Calculated properties

Q: What does r²SCAN give for orthorhombic Rb2O2H2SeCl4 (Cmc21)?
A: The centroid of the Rb-projected phonon DOS is 65 cm^-1, the centroid of the O-projected phonon DOS is 366 cm^-1, the centroid of the H-projected phonon DOS is 1598 cm^-1, the centroid of the Se-projected phonon DOS is 195 cm^-1 and the centroid of the Cl-projected phonon DOS is 132 cm^-1.

Q: What does r²SCAN give for orthorhombic AgCrZrS4 (Imma)?
A: The centroid of the Ag-projected phonon DOS is 87 cm^-1, the centroid of the Cr-projected phonon DOS is 212 cm^-1, the centroid of the Zr-projected phonon DOS is 135 cm^-1 and the centroid of the S-projected phonon DOS is 257 cm^-1.

Task: estimate the r2SCAN+rVV10 result for monoclinic CsOH·3H2O (P21/c).
Answer: centroid of the Cs-projected phonon DOS 50 cm^-1, centroid of the O-projected phonon DOS 348 cm^-1 and centroid of the H-projected phonon DOS 1674 cm^-1

Q: What does r2SCAN+U give for Cu2Mn3O8 (C2/m)?
A: The centroid of the Cu-projected phonon DOS is 194 cm^-1, the centroid of the Mn-projected phonon DOS is 340 cm^-1 and the centroid of the O-projected phonon DOS is 480 cm^-1.

Task: estimate the r²SCAN result for Na4PbO4 (P-1).
Answer: centroid of the Na-projected phonon DOS 200 cm^-1, centroid of the Pb-projected phonon DOS 121 cm^-1 and centroid of the O-projected phonon DOS 344 cm^-1

Q: What does r²SCAN give for rhombohedral HfZrRh2Sb2 (R3m)?
A: The centroid of the Hf-projected phonon DOS is 128 cm^-1, the centroid of the Zr-projected phonon DOS is 182 cm^-1, the centroid of the Rh-projected phonon DOS is 169 cm^-1 and the centroid of the Sb-projected phonon DOS is 153 cm^-1.

Q: What does r²SCAN give for delafossite CuInO2?
A: The centroid of the Cu-projected phonon DOS is 160 cm^-1, the centroid of the In-projected phonon DOS is 172 cm^-1 and the centroid of the O-projected phonon DOS is 457 cm^-1.

Task: estimate the r²SCAN result for rhombohedral MgHgO2 (R-3m).
Answer: centroid of the Mg-projected phonon DOS 308 cm^-1, centroid of the Hg-projected phonon DOS 106 cm^-1 and centroid of the O-projected phonon DOS 434 cm^-1

Task: estimate the r2SCAN+U result for AgNiPd2O6 (C2/m).
Answer: centroid of the Ag-projected phonon DOS 83 cm^-1, centroid of the Ni-projected phonon DOS 291 cm^-1, centroid of the Pd-projected phonon DOS 264 cm^-1 and centroid of the O-projected phonon DOS 457 cm^-1

Task: estimate the r²SCAN result for monoclinic Ni2GaSe2S (Cc).
Answer: average phonon frequency 184 cm^-1, θD (from mean phonon frequency) 353 K, widest phononic band gap 54 cm^-1, zero-point energy (ZPE) 34.3 meV atom⁻¹ and constant-volume specific heat capacity at 298 K 0.367 J g⁻¹ K⁻¹

Q: What does r²SCAN give for rhombohedral CsZn2(BO3)Cl2 (R32)?
A: The centroid of the Cs-projected phonon DOS is 52 cm^-1, the centroid of the Zn-projected phonon DOS is 184 cm^-1, the centroid of the B-projected phonon DOS is 901 cm^-1, the centroid of the O-projected phonon DOS is 509 cm^-1 and the centroid of the Cl-projected phonon DOS is 139 cm^-1.

Task: estimate the r2SCAN+rVV10 result for orthorhombic BaSrMgS3 (Pnma).
Answer: centroid of the Ba-projected phonon DOS 92 cm^-1, centroid of the Sr-projected phonon DOS 109 cm^-1, centroid of the Mg-projected phonon DOS 280 cm^-1 and centroid of the S-projected phonon DOS 207 cm^-1

Q: What does r2SCAN+U give for Ruddlesden-Popper Sr3Fe2O7?
A: The average phonon frequency is 284 cm^-1, the θD (from mean phonon frequency) is 544 K, the widest phononic band gap is 0 cm^-1, the zero-point energy (ZPE) is 52.7 meV atom⁻¹ and the constant-volume specific heat capacity at 298 K is 0.518 J g⁻¹ K⁻¹.

Q: What does r²SCAN give for Ba5Ir2O10 (C2221)?
A: The average phonon frequency is 261 cm^-1, the θD (from mean phonon frequency) is 501 K, the widest phononic band gap is 33 cm^-1, the zero-point energy (ZPE) is 48.6 meV atom⁻¹ and the constant-volume specific heat capacity at 298 K is 0.291 J g⁻¹ K⁻¹.

Task: estimate the r²SCAN result for cubic Pd3TlH (Pm-3m).
Answer: centroid of the Pd-projected phonon DOS 120 cm^-1, centroid of the Tl-projected phonon DOS 89 cm^-1 and centroid of the H-projected phonon DOS 414 cm^-1

Q: What does r²SCAN give for monoclinic KH2PO3S (Cm)?
A: The centroid of the K-projected phonon DOS is 106 cm^-1, the centroid of the H-projected phonon DOS is 1561 cm^-1, the centroid of the P-projected phonon DOS is 564 cm^-1, the centroid of the O-projected phonon DOS is 489 cm^-1 and the centroid of the S-projected phonon DOS is 234 cm^-1.

Q: What does r²SCAN give for monoclinic Cu2HfTe2Se (C2/m)?
A: The centroid of the Cu-projected phonon DOS is 131 cm^-1, the centroid of the Hf-projected phonon DOS is 114 cm^-1, the centroid of the Te-projected phonon DOS is 121 cm^-1 and the centroid of the Se-projected phonon DOS is 155 cm^-1.

Q: What does r²SCAN give for monoclinic Be2Sn2AsP3 (C2)?
A: The centroid of the Be-projected phonon DOS is 475 cm^-1, the centroid of the Sn-projected phonon DOS is 142 cm^-1, the centroid of the As-projected phonon DOS is 180 cm^-1 and the centroid of the P-projected phonon DOS is 296 cm^-1.

Q: What does r²SCAN give for HgGa4P4Se (R3m)?
A: The centroid of the Hg-projected phonon DOS is 65 cm^-1, the centroid of the Ga-projected phonon DOS is 177 cm^-1, the centroid of the P-projected phonon DOS is 312 cm^-1 and the centroid of the Se-projected phonon DOS is 154 cm^-1.

Q: What does r²SCAN give for orthorhombic Ir2Si (Pnma)?
A: The centroid of the Ir-projected phonon DOS is 137 cm^-1 and the centroid of the Si-projected phonon DOS is 322 cm^-1.

Q: What does r2SCAN+U give for monoclinic BiCrAsO6 (C2)?
A: The centroid of the Bi-projected phonon DOS is 89 cm^-1, the centroid of the Cr-projected phonon DOS is 346 cm^-1, the centroid of the As-projected phonon DOS is 296 cm^-1 and the centroid of the O-projected phonon DOS is 457 cm^-1.

Q: What does r2SCAN+rVV10 give for orthorhombic Ag2SnTe2Se (Cmc21)?
A: The average phonon frequency is 104 cm^-1, the θD (from mean phonon frequency) is 200 K, the widest phononic band gap is 22 cm^-1, the zero-point energy (ZPE) is 19.3 meV atom⁻¹ and the constant-volume specific heat capacity at 298 K is 0.218 J g⁻¹ K⁻¹.

Task: estimate the r²SCAN result for monoclinic AgZrSi2O7 (C2).
Answer: centroid of the Ag-projected phonon DOS 114 cm^-1, centroid of the Zr-projected phonon DOS 221 cm^-1, centroid of the Si-projected phonon DOS 577 cm^-1 and centroid of the O-projected phonon DOS 481 cm^-1

Q: What does r²SCAN give for 4H-ZnSe?
A: The centroid of the Zn-projected phonon DOS is 147 cm^-1 and the centroid of the Se-projected phonon DOS is 160 cm^-1.